Calculated properties

O⁻ formation from gaseous RuO2 by electron-induced ion-pair dissociation, leaving RuO⁺
functional: PBE0-D3(BJ)//ωB97X-D3(BJ)
remark: not checked against measurements; a ground state's spin is unsure
minimum energy thermochemically required for the reaction at 0 K: 12.40 eV

gas-phase dissociative ionization e⁻ + SiPh(OMe) → Si(OMe) + Ph⁺ + 2 e⁻
functional: B2GP-PLYP-D3(BJ)//ωB97X-D3(BJ)
remark: not checked against measurements
minimum energy thermochemically required for the reaction at 0 K: 11.88 eV

appearance of H⁺ from gaseous MoH2F under electron impact (co-products: MoHF + 2 e⁻)
functional: r²SCAN-D4//ωB97X-D3(BJ)
remark: not checked against measurements
minimum energy thermochemically required for the reaction at 0 K: 16.17 eV

gas-phase dissociative ionization e⁻ + B(SiMe3)Cl2 → B(SiMe3)Cl⁺ + Cl + 2 e⁻
functional: CCSD(T)//ωB97X-D3(BJ)
remark: not checked against measurements
minimum energy thermochemically required for the reaction at 0 K: 11.36 eV